Calculated properties

Crystal, Symmetry, System, Method, Ionization energy [eV]
BaBiFMg(100), "P4/nmm, no. 129", "outermost layer BaBiFMg, subsurface BaBiFMg, from the bulk band edges", HSE06, 3.70
dolomite-type B2MgO6Sn(0001), -, "outermost layer a half layer of Mg, subsurface BO3, from the bulk band edges", HSE06, 6.88